{"formula": "HfAgGe", "sg": "I4/mmm", "xc": "DFT-r2SCAN", "shear modulus [GPa]": 63.3, "modulus of elasticity [GPa]": 163, "Poisson's ratio": 0.29, "D_calc [g cm⁻³]": 11, "bulk modulus of elasticity [GPa]": 129, "A^U": 0.93}
{"formula": "Cu3 La4 O4 S4", "sg": "I4̄2m, #121", "xc": "DFT-r2SCAN", "shear modulus [GPa]": 40.3, "modulus of elasticity [GPa]": 104, "Poisson's ratio": 0.29, "D_calc [g cm⁻³]": 5.84, "bulk modulus of elasticity [GPa]": 79.5, "A^U": 0.68}
{"formula": "Al2 Ir3 La5", "sg": "I2₁3, #199", "xc": "DFT-r2SCAN", "shear modulus [GPa]": 22.4, "modulus of elasticity [GPa]": 61.2, "Poisson's ratio": 0.36, "D_calc [g cm⁻³]": 8.74, "bulk modulus of elasticity [GPa]": 74.3, "A^U": 0.33}
{"formula": "Hf2 S2 Se1", "sg": "Immm, #71", "xc": "DFT-r2SCAN", "shear modulus [GPa]": 54.8, "modulus of elasticity [GPa]": 136, "Poisson's ratio": 0.24, "D_calc [g cm⁻³]": 7.99, "bulk modulus of elasticity [GPa]": 84.8, "A^U": 1.4}